| crystal | space group | case | functional | WF [eV] |
|---|---|---|---|---|
| (110)-oriented MoWSi4 surface | No. 67 | 5.9 Å thick | WC | 4.79 |
| (001)-oriented Ni3Pd2 surface | No. 71 | 20.3 Å thick | GGA-PBEsol | 4.58 |